Relaxed structures from a DFT study of a free-standing (-111) film of 6 cation layers cut from monoclinic (P21/c) HfO2; with 2 H2O taken up on each face, doped with 1 Al for Hf and 1 interstitial H per 44 Å² cell

They can include metastable forms, forms that only their symmetry keeps from distorting, and reference structures, such as a clean host or a free molecule. Many lattices were held, and may come from another functional. Learned potentials proposed many of the starting structures, and made any amorphous part.

A film (1 Al, 9 H, 23 Hf and 52 O atoms), relaxed in r2SCAN+rVV10:
85
Lattice="6.6928 0 0 3.2212 6.5086 0 0 0 34.8" pbc="T T F"
H 1.557 0.774 7.007
H 5.017 0.174 7.157
H 3.803 1.168 7.207
O 4.813 1.116 7.251
O 2.217 1.212 7.552
H 1.723 3.404 7.783
O 8.468 4.27 8.224
O 5.537 3.567 8.77
O 0.179 0.033 8.937
Hf 3.627 4.45 9.323
Hf 5.373 1.538 9.414
O 3.427 2.418 9.471
Hf 2.077 0.862 9.602
O 7.23 6.435 9.568
Hf 7.031 4.449 9.9
O 7.323 2.279 10.191
O 5.124 5.382 10.48
O 2.304 4.574 10.804
O 5.171 1.803 11.442
O 2.355 1.113 11.829
O 6.842 4.202 12.025
Hf 7.087 2.004 12.335
O 3.423 6.492 12.538
Hf 5.352 5.621 12.628
Hf 8.813 4.935 12.807
O 4.063 4.038 12.875
Hf 3.87 2.019 13.023
O 7.318 6.341 13.362
O 1.888 2.937 13.563
O 5.798 2.151 13.921
O 5.154 6.001 14.622
O 9.062 5.209 14.981
O 3.631 1.798 15.17
Hf 7.086 6.121 15.503
O 6.893 4.095 15.631
Hf 2.136 3.203 15.749
Hf 5.6 2.534 15.918
O 0.84 1.648 16.048
Hf 3.86 6.133 16.196
O 4.107 3.943 16.497
O 5.361 0.535 16.707
O 5.798 6.252 17.085
O 1.939 3.604 17.743
O 5.844 2.807 18.116
O 3.628 5.911 18.329
Hf 3.872 3.723 18.632
O 3.673 1.703 18.792
Hf 5.609 0.81 18.908
Hf 2.378 0.143 19.074
O 7.531 5.76 19.188
Hf 7.342 3.732 19.323
O 0.887 1.547 19.654
O 5.368 4.644 19.832
O 2.577 3.885 20.217
O 5.419 1.165 20.903
O 2.622 0.411 21.273
O 7.116 3.493 21.453
Hf 7.337 1.323 21.808
Hf 5.626 4.898 22.004
O 3.687 5.811 21.978
Hf 2.396 4.244 22.213
O 4.296 3.346 22.265
Hf 4.12 1.325 22.486
O 7.595 5.621 22.793
O 2.154 2.257 23.041
O 6.02 1.55 23.357
O 5.478 5.135 23.986
O 2.611 4.624 24.545
O 3.853 0.974 24.592
Hf 7.308 5.324 24.938
Hf 2.481 2.469 25.219
O 7.237 3.289 25.216
Al 4.28 5.18 25.284
O 0.808 0.528 25.43
Hf 5.841 1.72 25.385
O 4.315 3.273 25.697
O 5.751 5.33 26.5
O 8.27 6.49 26.466
H 5.753 6.184 26.955
O 2.237 2.126 27.226
H 8.809 6.173 27.195
O 6.312 2.352 27.54
H 6.11 3.303 27.495
H 7.312 2.289 27.6
H 2.964 2.398 27.793

A film (1 Al, 9 H, 23 Hf and 52 O atoms), relaxed in r2SCAN+rVV10:
85
Lattice="6.6928 0 0 3.2212 6.5086 0 0 0 34.8" pbc="T T F"
H 1.544 0.828 7.012
H 5 0.22 7.156
H 3.79 1.217 7.214
O 4.8 1.162 7.257
O 2.203 1.263 7.56
H 1.714 3.433 7.793
O 8.457 4.301 8.231
O 5.524 3.602 8.778
O 0.168 0.069 8.943
Hf 3.615 4.486 9.331
Hf 5.361 1.573 9.421
O 3.415 2.454 9.486
Hf 2.066 0.897 9.609
O 7.217 6.469 9.567
Hf 7.02 4.483 9.906
O 7.311 2.313 10.2
O 5.112 5.417 10.487
O 2.29 4.615 10.81
O 5.16 1.828 11.45
O 2.343 1.143 11.837
O 6.829 4.233 12.031
Hf 7.075 2.034 12.342
O 0.19 0.015 12.554
Hf 5.339 5.651 12.635
Hf 8.8 4.965 12.815
O 4.048 4.068 12.874
Hf 3.858 2.05 13.031
O 7.306 6.371 13.372
O 1.876 2.967 13.57
O 5.785 2.19 13.928
O 5.144 6.015 14.632
O 9.051 5.232 14.991
O 3.619 1.823 15.177
Hf 7.075 6.146 15.511
O 6.883 4.121 15.653
Hf 2.124 3.227 15.759
Hf 5.589 2.557 15.927
O 0.827 1.669 16.044
Hf 3.85 6.156 16.206
O 4.097 3.965 16.51
O 5.35 0.559 16.715
O 5.786 6.289 17.092
O 1.933 3.604 17.755
O 5.836 2.821 18.129
O 3.62 5.929 18.336
Hf 3.863 3.739 18.644
O 3.668 1.721 18.826
Hf 5.601 0.825 18.918
Hf 2.372 0.157 19.085
O 7.52 5.773 19.178
Hf 7.336 3.748 19.335
O 0.881 1.559 19.67
O 5.361 4.659 19.844
O 2.566 3.921 20.224
O 5.42 1.142 20.92
O 2.615 0.414 21.288
O 7.112 3.498 21.464
Hf 7.334 1.326 21.82
Hf 5.618 4.899 22.02
O 3.687 5.818 22.022
O 4.284 3.341 22.239
Hf 2.391 4.249 22.23
Hf 4.117 1.327 22.497
O 7.583 5.623 22.809
O 2.15 2.257 23.06
O 6.011 1.591 23.364
O 5.477 5.062 24.012
O 2.61 4.599 24.526
O 3.864 0.964 24.603
Hf 7.303 5.305 24.95
Hf 2.476 2.445 25.227
O 0.825 0.533 25.349
O 7.238 3.275 25.305
Al 4.266 5.163 25.306
Hf 5.856 1.692 25.392
O 4.297 3.257 25.756
O 5.746 5.403 26.507
O 8.413 6.337 26.466
H 5.656 6.288 26.9
O 2.28 1.904 27.218
H 7.987 6.5 27.312
H 7.325 2.083 27.62
O 6.328 2.198 27.588
H 6.175 3.156 27.602
H 2.934 2.321 27.788

A film (1 Al, 9 H, 23 Hf and 52 O atoms), relaxed in r2SCAN+rVV10:
85
Lattice="6.6928 0 0 3.2212 6.5086 0 0 0 35" pbc="T T F"
H 1.513 0.826 7.01
H 4.971 0.219 7.153
H 3.76 1.216 7.21
O 4.77 1.161 7.254
O 2.173 1.262 7.556
H 8.377 3.435 7.79
O 8.427 4.303 8.228
O 5.495 3.603 8.774
O 0.139 0.069 8.94
Hf 3.586 4.486 9.327
Hf 5.332 1.574 9.417
O 3.386 2.454 9.481
Hf 2.036 0.898 9.606
O 7.188 6.471 9.566
Hf 6.99 4.484 9.903
O 7.282 2.315 10.195
O 5.084 5.418 10.484
O 8.955 4.613 10.808
O 5.131 1.834 11.446
O 2.315 1.147 11.833
O 6.801 4.236 12.029
Hf 7.047 2.038 12.338
O 0.162 0.018 12.544
Hf 5.311 5.655 12.632
Hf 8.772 4.97 12.811
O 4.022 4.072 12.877
Hf 3.829 2.053 13.027
O 7.277 6.375 13.366
O 1.848 2.971 13.565
O 5.758 2.187 13.924
O 5.114 6.032 14.627
O 9.023 5.241 14.986
O 3.591 1.83 15.174
Hf 7.047 6.153 15.507
O 6.854 4.127 15.637
Hf 2.097 3.235 15.752
Hf 5.561 2.565 15.921
O 7.493 1.679 16.048
Hf 3.82 6.166 16.202
O 4.07 3.975 16.501
O 5.322 0.568 16.71
O 5.757 6.287 17.088
O 1.902 3.628 17.745
O 5.808 2.837 18.124
O 3.591 5.945 18.336
Hf 3.836 3.754 18.635
O 3.636 1.734 18.802
Hf 5.567 0.842 18.916
Hf 2.345 0.17 19.079
O 7.493 5.787 19.171
Hf 7.308 3.767 19.325
O 0.852 1.577 19.667
O 5.33 4.675 19.843
O 2.54 3.919 20.209
O 5.374 1.164 20.914
O 2.598 0.406 21.28
O 7.084 3.548 21.465
Hf 7.286 1.327 21.793
Hf 5.594 4.926 22.015
O 3.654 5.83 22.044
O 4.271 3.369 22.211
Hf 2.364 4.24 22.22
Hf 4.072 1.376 22.53
O 7.61 5.68 22.869
O 2.084 2.242 22.988
O 5.979 1.605 23.354
O 5.461 5.176 24.024
O 2.664 4.289 24.422
O 3.814 1.288 24.654
Al 2.132 2.329 24.904
Hf 7.402 5.34 24.935
O 1.049 0.872 25.121
O 7.212 3.358 25.186
Hf 5.822 1.811 25.374
Hf 4.093 5.408 25.441
O 8.88 6.292 26.009
O 4.663 3.468 26.227
H 3.826 3.051 26.602
O 5.977 5.702 26.56
O 2.452 2.352 26.767
H 2.748 1.448 26.953
H 6.052 4.945 27.157
H 7.682 2.192 27.322
O 6.694 1.99 27.503
H 6.667 1.161 27.99

A film (1 Al, 9 H, 23 Hf and 52 O atoms), relaxed in r2SCAN+rVV10:
85
Lattice="6.6928 0 0 3.2212 6.5086 0 0 0 34.8" pbc="T T F"
H 1.507 0.779 7.019
H 4.966 0.179 7.169
H 3.752 1.174 7.222
O 4.762 1.121 7.267
O 2.166 1.215 7.566
H 8.365 3.405 7.798
O 8.416 4.27 8.24
O 5.485 3.568 8.787
O 0.128 0.034 8.953
Hf 3.575 4.451 9.34
Hf 5.32 1.539 9.43
O 3.375 2.419 9.488
Hf 2.026 0.862 9.616
O 7.178 6.435 9.581
Hf 6.98 4.449 9.915
O 7.271 2.279 10.207
O 5.073 5.382 10.496
O 8.945 4.576 10.821
O 5.119 1.801 11.458
O 2.304 1.11 11.844
O 6.79 4.199 12.041
Hf 7.037 2.001 12.35
Hf 5.3 5.618 12.643
O 3.372 6.489 12.557
Hf 8.762 4.931 12.825
O 4.012 4.035 12.892
Hf 3.816 2.015 13.041
O 7.266 6.337 13.378
O 1.837 2.932 13.579
O 5.747 2.146 13.937
O 5.105 5.997 14.638
O 9.012 5.204 15
O 3.579 1.79 15.189
Hf 7.036 6.114 15.52
O 6.842 4.086 15.637
Hf 2.082 3.198 15.776
Hf 5.552 2.528 15.928
O 7.484 1.639 16.068
Hf 3.814 6.124 16.211
O 4.058 3.934 16.509
O 5.314 0.531 16.721
O 5.75 6.221 17.105
O 1.881 3.604 17.764
O 5.802 2.803 18.139
O 3.584 5.913 18.35
Hf 3.819 3.701 18.635
O 3.624 1.677 18.784
Hf 5.563 0.804 18.904
Hf 2.336 0.118 19.099
O 7.497 5.747 19.185
Hf 7.271 3.739 19.377
O 0.867 1.555 19.711
O 5.278 4.616 19.879
O 2.545 3.783 20.224
O 5.368 1.232 20.888
O 2.641 0.219 21.278
O 7 3.735 21.508
Hf 7.3 1.287 21.808
Al 5.419 4.938 21.793
O 3.673 5.788 21.872
Hf 2.286 4.275 22.163
O 4.365 3.4 22.308
Hf 4.061 1.203 22.444
O 2.173 2.219 22.871
O 7.82 5.791 22.869
H 4.695 3.542 23.219
O 6.003 1.628 23.339
O 5.484 5.17 23.758
O 2.635 4.357 24.272
O 3.867 1.034 24.599
Hf 7.413 5.353 24.84
O 1.109 0.883 25.187
Hf 2.446 2.441 25.186
O 7.226 3.376 25.27
Hf 4.173 5.365 25.282
Hf 5.846 1.756 25.355
O 4.377 3.279 25.785
O 8.944 6.227 25.919
O 5.945 5.576 26.455
H 5.96 6.46 26.869
O 2.342 1.991 27.211
O 6.414 2.115 27.539
H 7.418 2.041 27.578
H 6.238 3.062 27.638
H 2.993 2.408 27.781

A film (1 Al, 9 H, 23 Hf and 52 O atoms), relaxed in r2SCAN+rVV10:
85
Lattice="6.6928 0 0 3.2212 6.5086 0 0 0 34.8" pbc="T T F"
H 1.496 0.78 6.997
H 4.954 0.178 7.148
O 4.751 1.119 7.245
H 3.741 1.173 7.2
O 2.155 1.216 7.544
H 8.355 3.402 7.779
O 8.406 4.268 8.22
O 5.474 3.567 8.767
O 0.118 0.033 8.931
Hf 3.564 4.45 9.32
Hf 5.31 1.538 9.408
O 3.364 2.418 9.469
Hf 2.016 0.861 9.594
O 7.166 6.434 9.557
Hf 6.969 4.448 9.895
O 7.261 2.278 10.185
O 5.062 5.381 10.476
O 8.934 4.578 10.8
O 5.109 1.795 11.436
O 2.294 1.108 11.823
O 6.78 4.198 12.02
Hf 7.027 2 12.327
O 3.363 6.489 12.542
Hf 5.291 5.616 12.625
Hf 8.751 4.932 12.805
O 4.001 4.034 12.867
Hf 3.807 2.014 13.019
O 7.256 6.336 13.361
O 1.827 2.932 13.554
O 5.735 2.152 13.912
O 5.098 5.985 14.623
O 9.002 5.203 14.982
O 3.571 1.788 15.168
Hf 7.025 6.113 15.507
O 6.831 4.086 15.63
Hf 2.071 3.196 15.747
Hf 5.546 2.519 15.906
O 7.471 1.633 16.018
Hf 3.808 6.127 16.194
O 4.052 3.932 16.483
O 5.305 0.526 16.708
O 5.739 6.248 17.095
O 1.87 3.564 17.736
O 5.797 2.775 18.117
O 3.579 5.904 18.333
Hf 3.806 3.698 18.589
O 3.625 1.677 18.84
Hf 5.559 0.788 18.901
Hf 2.336 0.091 19.11
O 7.486 5.73 19.142
Hf 7.266 3.725 19.365
O 0.87 1.529 19.724
O 5.277 4.581 19.857
O 2.521 3.833 20.175
O 5.38 1.165 20.902
H 4.601 3.013 21.139
O 2.657 0.167 21.3
O 7.009 3.697 21.502
Hf 0.627 1.232 21.825
Al 5.446 4.901 21.906
O 3.7 5.741 21.942
O 4.367 3.306 22.036
Hf 2.303 4.214 22.149
Hf 4.078 1.137 22.509
O 2.202 2.173 22.874
O 7.847 5.727 22.881
O 6.016 1.594 23.341
O 5.533 5.104 23.769
O 2.679 4.275 24.257
O 3.894 0.972 24.623
Hf 7.45 5.283 24.859
O 1.138 0.82 25.173
Hf 2.477 2.381 25.214
O 7.267 3.316 25.307
Hf 4.209 5.283 25.266
Hf 5.877 1.707 25.359
O 4.396 3.218 25.835
O 8.982 6.165 25.906
O 5.976 5.517 26.452
H 5.978 6.402 26.864
O 2.364 1.9 27.229
H 7.442 1.948 27.594
O 6.437 2.019 27.55
H 6.254 2.961 27.674
H 3.014 2.315 27.803

A film (1 Al, 9 H, 23 Hf and 52 O atoms), relaxed in r2SCAN+rVV10:
85
Lattice="6.6928 0 0 3.2212 6.5086 0 0 0 35" pbc="T T F"
H 1.529 0.787 6.987
H 4.989 0.191 7.138
O 4.785 1.133 7.234
H 3.774 1.185 7.189
O 2.188 1.224 7.533
H 1.692 3.42 7.766
O 8.437 4.285 8.207
O 5.506 3.583 8.754
O 0.149 0.047 8.921
Hf 3.596 4.465 9.308
Hf 5.342 1.553 9.397
O 3.396 2.432 9.453
Hf 2.047 0.875 9.584
O 7.2 6.449 9.551
Hf 7.001 4.462 9.884
O 7.292 2.293 10.173
O 5.094 5.396 10.465
O 2.274 4.586 10.79
O 5.139 1.82 11.425
O 2.325 1.127 11.811
O 6.811 4.214 12.009
Hf 7.058 2.016 12.316
O 3.392 6.504 12.517
Hf 5.321 5.634 12.611
Hf 8.782 4.948 12.793
O 4.034 4.052 12.867
Hf 3.837 2.031 13.008
O 7.286 6.354 13.344
O 1.858 2.948 13.546
O 5.769 2.154 13.904
O 5.124 6.027 14.605
O 9.031 5.227 14.966
O 3.599 1.808 15.157
Hf 7.056 6.134 15.488
O 6.86 4.104 15.587
Hf 2.102 3.219 15.739
Hf 5.571 2.55 15.893
O 7.506 1.662 16.049
Hf 3.834 6.144 16.178
O 4.075 3.956 16.468
O 5.335 0.552 16.689
O 5.772 6.223 17.076
O 1.896 3.653 17.723
O 5.816 2.839 18.099
O 3.601 5.936 18.318
Hf 3.84 3.731 18.596
O 3.64 1.701 18.714
Hf 5.58 0.833 18.867
Hf 2.351 0.156 19.068
O 7.521 5.78 19.186
Hf 7.286 3.764 19.333
O 0.871 1.586 19.655
O 5.297 4.649 19.852
O 2.566 3.77 20.183
O 5.374 1.308 20.847
O 2.64 0.291 21.236
O 7.021 3.738 21.472
Hf 7.3 1.349 21.774
Al 5.42 5 21.752
O 3.665 5.835 21.79
Hf 2.297 4.324 22.1
O 4.381 3.454 22.3
Hf 4.091 1.246 22.418
O 7.806 5.828 22.785
O 2.187 2.25 22.889
H 4.692 3.576 23.219
O 6.036 1.621 23.33
O 5.487 5.295 23.677
O 2.572 4.421 24.186
O 3.878 1.05 24.58
Hf 7.414 5.41 24.777
Hf 2.457 2.5 25.085
Hf 4.145 5.435 25.184
O 1.136 0.964 25.32
Hf 5.855 1.815 25.431
O 7.261 3.431 25.391
O 4.361 3.388 25.549
O 8.962 6.223 25.847
O 5.894 5.554 26.414
H 6.033 4.732 26.908
H 2.622 0.957 27.238
O 2.855 1.901 27.179
H 3.854 1.961 27.408
O 5.428 1.937 27.461
H 5.718 1.205 28.013

A film (1 Al, 9 H, 23 Hf and 52 O atoms), relaxed in r2SCAN+rVV10:
85
Lattice="6.6928 0 0 3.2212 6.5086 0 0 0 34.8" pbc="T T F"
H 1.556 0.939 7.015
H 4.996 0.316 7.143
H 3.791 1.319 7.212
O 4.803 1.259 7.247
O 2.213 1.372 7.568
H 1.735 3.503 7.824
O 8.471 4.376 8.254
O 5.528 3.687 8.789
O 0.182 0.152 8.943
Hf 5.372 1.655 9.41
Hf 3.622 4.571 9.357
O 3.998 0.043 9.537
O 3.425 2.54 9.522
Hf 2.08 0.973 9.613
Hf 7.023 4.575 9.918
O 7.327 2.4 10.193
O 5.122 5.503 10.502
O 8.983 4.738 10.836
O 5.183 1.854 11.439
O 2.354 1.206 11.849
O 6.835 4.303 12.034
Hf 7.086 2.121 12.314
O 0.219 0.099 12.621
Hf 5.35 5.71 12.685
O 4.051 4.12 12.843
Hf 8.828 5.048 12.846
Hf 3.872 2.11 13.016
O 7.322 6.415 13.406
O 1.874 3.045 13.573
O 5.799 2.268 13.905
O 5.141 5.968 14.679
H 0.974 1.201 14.949
O 3.597 1.88 15.118
O 9.152 5.328 15.124
Hf 7.113 6.165 15.548
Hf 2.184 3.337 15.747
O 6.946 4.1 15.675
O 0.823 1.468 15.872
Hf 5.553 2.549 15.91
Al 4.113 5.889 16.231
O 4.139 3.992 16.471
O 5.154 0.72 16.757
O 5.762 6.243 17.056
O 1.936 3.463 17.724
O 5.852 2.826 18.086
O 3.583 5.909 18.118
Hf 3.86 3.723 18.619
Hf 5.603 0.786 18.829
O 3.664 1.715 18.849
Hf 2.358 0.15 19.025
O 7.51 5.736 19.099
Hf 7.32 3.733 19.301
O 0.857 1.509 19.62
O 5.326 4.665 19.81
O 2.554 3.927 20.161
O 5.401 1.117 20.872
O 2.603 0.376 21.238
O 7.087 3.489 21.41
Hf 7.31 1.288 21.768
Hf 5.592 4.898 21.997
O 3.661 5.789 21.978
O 4.287 3.327 22.21
Hf 2.361 4.205 22.175
Hf 4.106 1.311 22.445
O 7.564 5.614 22.777
O 2.137 2.211 22.959
O 6.012 1.543 23.348
O 5.418 5.211 24.003
O 2.593 4.431 24.321
O 3.866 1.027 24.593
Hf 7.377 5.366 24.903
Hf 2.418 2.439 25.19
O 1.065 0.883 25.297
O 7.186 3.38 25.253
Hf 5.813 1.77 25.379
Hf 4.089 5.363 25.477
O 4.312 3.269 25.865
O 8.873 6.251 26.025
O 5.937 5.558 26.574
H 5.984 6.429 27.008
O 2.287 2.046 27.237
O 6.38 2.167 27.547
H 7.389 2.105 27.588
H 6.186 3.11 27.651
H 2.947 2.48 27.785

A film (1 Al, 9 H, 23 Hf and 52 O atoms), relaxed in r2SCAN+rVV10:
85
Lattice="6.6928 0 0 3.2212 6.5086 0 0 0 34.8" pbc="T T F"
H 1.555 0.856 7.014
H 5.013 0.244 7.159
H 3.804 1.243 7.217
O 4.814 1.186 7.261
O 2.214 1.291 7.563
H 1.729 3.447 7.798
O 8.47 4.315 8.235
O 5.537 3.618 8.784
O 0.181 0.087 8.945
Hf 3.628 4.503 9.334
Hf 5.373 1.591 9.43
O 3.428 2.472 9.495
Hf 2.079 0.915 9.61
O 7.228 6.487 9.566
Hf 7.033 4.501 9.908
O 7.324 2.33 10.206
O 5.125 5.436 10.488
O 2.304 4.64 10.814
O 5.174 1.841 11.458
O 2.357 1.157 11.839
O 6.843 4.249 12.032
Hf 7.09 2.051 12.348
O 0.206 0.034 12.575
Hf 5.357 5.667 12.633
Hf 8.816 4.975 12.819
O 4.064 4.084 12.87
Hf 3.864 2.069 13.039
O 7.327 6.387 13.371
O 1.89 2.983 13.57
O 5.795 2.22 13.937
O 5.175 6.015 14.632
O 9.07 5.246 15.007
O 3.63 1.836 15.177
Hf 7.098 6.164 15.508
O 6.911 4.134 15.646
Hf 2.138 3.234 15.801
Hf 5.617 2.592 15.922
O 0.837 1.668 16.039
Hf 3.87 6.16 16.188
O 4.12 3.961 16.528
O 5.354 0.605 16.718
O 5.82 6.265 17.094
O 1.928 3.543 17.777
O 5.943 2.912 18.258
O 3.591 5.953 18.276
Hf 3.883 3.727 18.66
Hf 5.668 0.924 18.85
O 3.726 1.667 18.804
Hf 2.324 0.119 19.063
O 7.515 5.581 19.249
Al 7.574 3.477 19.285
O 0.912 1.561 19.614
O 5.128 4.784 19.893
O 2.517 3.815 20.162
H 7.736 5.732 20.183
O 5.397 0.984 20.866
O 2.615 0.37 21.238
O 7.051 3.452 21.261
Hf 7.306 1.267 21.775
Hf 5.586 4.825 21.934
O 3.642 5.766 22.025
Hf 2.349 4.157 22.148
O 4.269 3.268 22.178
Hf 4.085 1.277 22.464
O 7.552 5.553 22.741
O 2.107 2.182 22.962
O 5.998 1.552 23.332
O 5.419 5.13 23.98
O 2.571 4.369 24.314
O 3.849 0.976 24.568
Hf 7.36 5.304 24.883
Hf 2.399 2.391 25.193
O 1.05 0.83 25.26
O 7.179 3.327 25.285
Hf 5.8 1.718 25.373
Hf 4.084 5.308 25.436
O 4.296 3.209 25.859
O 8.857 6.207 25.996
O 5.922 5.515 26.548
H 5.959 6.389 26.978
O 2.28 1.945 27.231
O 6.366 2.087 27.548
H 7.374 2.013 27.586
H 6.186 3.032 27.657
H 2.938 2.373 27.786
